With SCAN, we obtain for monoclinic ScTaAlGaSi$_2$ in C2 (remark: doubtful: it includes the strain energy of another functional's geometry) an excess enthalpy over a mechanical mixture of C2 ScTaGa$_2$Si$_2$ and C2 ScTaAl$_2$Si$_2$ of 2.324 meV atom⁻¹.